Calculated properties

[r2SCAN] orthorhombic Sc5HfIn2 (space group Pbam, #55): resistivity × MFP, worst axis = 29.3 ×10⁻¹⁶ Ω m², spin polarisation of the current = -14 %
[r2SCAN] Sr2AgIn7 (space group P-4m2): resistivity × MFP, worst axis = 88.8 ×10⁻¹⁶ Ω m²
[r2SCAN] orthorhombic Ba2Au2In (space group Cmmm, #65): resistivity × MFP, worst axis = 20.9 ×10⁻¹⁶ Ω m²
[r2SCAN] monoclinic Sr2AlGe (space group P21/m, #11): resistivity × MFP, worst axis = 79.9 ×10⁻¹⁶ Ω m²